Simulation summary

formula; symmetry; case; functional; remark; result
Sb2OSSe; C2/m; sheet, 2 layers; LDA; -; theoretical lowest direct bandgap 1.454 eV
RhPt4; I4/m; -; MACE-MPA-0 (machine-learned potential); -; "single-crystal elastic constant C44 89.03 GPa; largest normal-mode wavenumber at the simulation cell's Brillouin-zone center 170.6 cm⁻¹; VRH Poisson's ratio 0.373; longitudinal sound speed in the polycrystalline material 4.212 km/s; transverse acoustic velocity vT in polycrystalline form 1.898 km/s; Debye temperature ΘD from the average sound velocity 256.2 K"
Cu4PdSb; F-43m, #216; neutral nitrogen in an interstitial position, 24-atom cell; r²SCAN+SOC; -; DOS within ~0.4 eV of EF 0.309 states/eV per atom
Nb3W4; R-3m; -; mTASK; -; DOS within ~0.4 eV of EF 0.524 states/eV per atom
HfZr3C2S2; P3m1; Br substituting for S (next to 3 Hf and 3 Zr), 1 in 8; SevenNet-0 (machine-learned potential); -; substitutional energy 1.7 eV
Ti5ZrHf2N8; R3m, #160; -; PBEsol+DMFT; -; "maximum dynamically screened moment of a d shell in the paramagnetic state 0.098 μ_B; maximum instantaneous local moment of a d shell 1.431 μ_B"
BiBaSe3; P-1, #2; neutral antisite selenium on the bismuth sublattice, 30-atom cell, from the pure elements; PET-OMat-S (machine-learned potential); -; formation energy 1.6 eV
Ta2WB6; R-3m; -; r2SCAN; -; "DOS within ~0.4 eV of EF 0.334 states/eV per atom; VRH shear modulus G 185.4 GPa; Hill-averaged Young's modulus 463.6 GPa; energy relative to the composition-weighted average of TaB2 and WB2 in their P6/mmm forms -0.793 meV per atom; VRH Poisson's ratio 0.250; longitudinal sound speed in the polycrystalline material 6.685 km/s"
VTi2Hf2N5; R-3m, #166; neutral vanadium vacancy, 40-atom cell, from the pure elements; PET-OMAD-S (machine-learned potential); -; formation energy 1.9 eV
cubic NbBaO3; -; germanium dopant on a niobium site, 1 in 8; r²SCAN+SOC; doubtful; substitutional energy 4.4 eV
Co8WNbTa2; P3m1, #156; -; PBEsol; -; "DOS within ~0.4 eV of EF 1.467 states/eV per atom; maximum site-projected spin moment 0.000 μ_B; DOS spin polarization near EF -11.79 %"
K2Sc2Bi2Se; I4/mmm; neutral Se vacancy, 35-atom cell; HLE17; -; DOS within ~0.4 eV of EF 0.352 states/eV per atom
Al2ZnAu2(0 1 0); Pmmn, #59; 6.5 Å film; SOGGA; -; work function 4.5 eV
Bi2Sn2Ca; Cmcm, #63; neutral tin vacancy (site 1 of 2), 30-atom cell, from the pure elements; PET-OMAD-S (machine-learned potential); doubtful: it relaxed to a cell whose proportions differ from the given one's by over 8%; formation energy 0.6 eV
AgLi2AsS4(1 0 0); I-42m, #121; 5.5 Å film; MACE-MPA-0+D3(BJ) (machine-learned potential); -; surface energy σ 0.7 J/m2
ZnTeMoO6; P2_12_12, #18; two-dimensional crystal, 2 layers; r²SCAN+rVV10; -; theoretical lowest direct bandgap 3.350 eV
Mg2Zn5O7; Imm2; neutral Zn vacancy (site 3 of 3), 28-atom cell; optB88-vdW+U; -; "M_tot per cell 2 μ_B; maximum site-projected spin moment 0.334 μ_B"
Zn2AgSc; F-43m, #216; -; PET-OMat-S (machine-learned potential); -; cell volume per atom 17 Å³ per atom
W3Ta13; Amm2, #38; neutral tantalum vacancy (site 2 of 7), 32-atom cell; r2SCAN; doubtful: a label or description may not fit the structure that was computed; avg. 1NN radial relaxation around the defect (+ outward, − inward) -0.045 angstrom
ScCu5Ga6Si; P1; far pair; PBEsol; -; DOS within ~0.4 eV of EF 0.271 states/eV per atom
Ni3PtCo; R3m, #160; -; LDA; -; "DOS within ~0.2 eV of EF 1.388 states/eV per atom; DOS spin polarization near EF -72.89 %; maximum site-projected spin moment 1.683 μ_B"
In3Ga3As5Sb; Pmm2; -; HSE06; -; "theoretical largest eigenvalue gap in the neighborhood of the Fermi level 0.423 eV; theoretical energy separation between the highest filled and lowest empty states 0.423 eV"
ordered Sn0.5Ge0.5; P3m1, #156; neutral tin self-interstitial, 36-atom cell, Ge-rich; MACE-MPA-0 (machine-learned potential); doubtful: the cell, or its vacuum, may be too small for this result; formation energy 1.3 eV
PdRh8; I4/mmm, #139; neutral rhodium vacancy (next to 1 Pd and 11 Rh), 27-atom cell; r2SCAN; -; "avg. 1NN radial relaxation around the defect (+ outward, − inward) -0.049 angstrom; largest host-atom relaxation distance 0.069 angstrom"
CuAg9; P4/m, #83; -; PBEsol; -; bulk modulus 123 GPa
Mg2VI6; C2/m; sheet, 2 layers; r²SCAN+rVV10; -; EA 3.1 eV
Tl3Yb; -; film, in (111) orientation,, about 8 Å thick, with In for the outermost Tl; HSE06; -; work function 3.6 eV
ordered MoSe1.5Te0.5; P-6m2, #187; chlorine dopant on a tellurium site, 1 in 6; BEEF-vdW; -; substitutional energy -0.1 eV
Ag7Al; I4/mmm; (100) surface, 6.1 Å film; PBEsol; -; DOS within ~0.2 eV of EF 0.297 states/eV per atom
In3Hf2Mg(1 0 0); Cmmm, #65; 6.2 Å film; PET-OMAD-S (machine-learned potential); -; surface energy σ 1.4 J/m2
In3GaSe4; Pm; sheet, 2 layers; SevenNet-0+D3(BJ) (machine-learned potential); -; cleavage energy 0.3 J/m2
SnLaMg; P-62m, #189; zirconium dopant on a lanthanum site, 1 in 9; PBEsol; -; DOS within ~0.4 eV of EF 0.772 states/eV per atom